Calculated properties

We ran r2SCAN on the point defect W_Mg in akimotoite (MgSiO3) (1 in 14) and found that its total spin moment per cell is 2 Bohr magnetons.

When Cl1 O11 Ti6 (Cm, monoclinic) (close pair) is calculated with optPBE-vdW (remark: doubtful), the total spin moment per cell is 0.247 Bohr magnetons and the max. atomic spin moment ms is 0.076 Bohr magnetons.

We ran PBEsol on the point defect Bi_Se (site 2 of 4) in S3 Se4 Zn7 (R3m, rhombohedral) (1 in 12) (remark: doubtful: the moment doesn't fit the electron count, so bands are partly filled on this k-mesh) and found that its total spin moment per cell is 0.556 Bohr magnetons and its max. atomic spin moment ms is 0.110 Bohr magnetons.

When the point defect Mn_Cd in C1 Cd1 N2 (R-3m, rhombohedral) (25% Mn) is calculated with r2SCAN, the total spin moment per cell is 5 Bohr magnetons and the max. atomic spin moment ms is 4.427 Bohr magnetons.

When the point defect P_S (next to 3 Sn) in Mo2 S5 Se3 Sn2 (Cm, monoclinic) (1 in 15) is calculated with HSE06+D3(BJ) (remark: doubtful), the total spin moment per cell is 0.000 Bohr magnetons and the max. atomic spin moment ms is 0.012 Bohr magnetons.

When La substituting for Sc in ScCu2O4 (C2/c) (1 in 4) is calculated with HISS (remark: doubtful: the cell isn't fully relaxed), the total spin moment per cell is 4 Bohr magnetons and the max. atomic spin moment ms is 0.742 Bohr magnetons.

We ran r2SCAN on Te substituting for Br in RbBrF2 (P63/mmc) (1 in 8) and found that its total spin moment per cell is 1.001 Bohr magnetons.

When the point defect Vac_Sr⁰ (site 2 of 2) in Ca1 F8 Sr3 (I4/mmm, tetragonal) (48-atom cell) is calculated with r²SCAN+D3(BJ), the total spin moment per cell is 2 Bohr magnetons and the max. atomic spin moment ms is 0.206 Bohr magnetons.

When the point defect Cd_Ti in ilmenite MgTiO3 (7.14% Cd) is calculated with PBEsol, the total spin moment per cell is 2 Bohr magnetons and the max. atomic spin moment ms is 0.295 Bohr magnetons.

We ran BEEF-vdW on the point defect Vac_In⁰ (site 1 of 2) in Al1 In2 P3 (P21, monoclinic) (24-atom cell) (remark: doubtful: the moment doesn't fit the electron count, so bands are partly filled on this k-mesh) and found that its total spin moment per cell is 0.815 Bohr magnetons and its max. atomic spin moment ms is 0.247 Bohr magnetons.

When the point defect C_N (next to 1 Al and 3 Ga) in Al2 Ga3 In1 N6 (P31m, trigonal) (1 in 18) is calculated with r2SCAN, the total spin moment per cell is 0.981 Bohr magnetons and the max. atomic spin moment ms is 0.311 Bohr magnetons.

We ran LDA on the point defect Ru_Cd in chalcopyrite CdSiAs2 (1 in 10) (remark: doubtful: the moment doesn't fit the electron count, so bands are partly filled on this k-mesh) and found that its total spin moment per cell is 1.702 Bohr magnetons and its max. atomic spin moment ms is 0.806 Bohr magnetons.

We ran LDA on the point defect Y_Ca in Ca1 H3 Rb1 (Pm-3m, cubic) (12.5% Y) (remark: doubtful) and found that its total spin moment per cell is 0.323 Bohr magnetons and its max. atomic spin moment ms is 0.150 Bohr magnetons.

When the point defect Al_Ge⁰ in Al2 Ge1 O4 (Ama2, orthorhombic) (42-atom cell) is calculated with PBEsol, the total spin moment per cell is 1 Bohr magnetons and the max. atomic spin moment ms is 0.118 Bohr magnetons.

We ran PBEsol+D3 on Si substituting for As in BaCaAs2 (P-6m2) (1 in 16) (remark: doubtful: the moment doesn't fit the electron count, so bands are partly filled on this k-mesh) and found that its total spin moment per cell is 0.889 Bohr magnetons and its max. atomic spin moment ms is 0.348 Bohr magnetons.

When the point defect Cd_Y (site 1 of 3) in monoclinic Y2O3 (C2/m, monoclinic) (1 in 18) is calculated with MS0, the total spin moment per cell is 1 Bohr magnetons and the max. atomic spin moment ms is 0.251 Bohr magnetons.